Calculated properties

[r2SCAN+rVV10] SnSTe in C2/m, -0.8% biaxial strain in the (100) plane: density of states within about 0.2 eV of the Fermi level = 0.168 states/eV per atom, energy relative to the unstrained cell = 1.299 meV/atom, mean in-plane stress, positive in tension = -0.870 GPa
[LDA (VWN)] ZnCo4 in I4/m, tetragonal, P = 12 GPa: theoretical band gap = 0.00 eV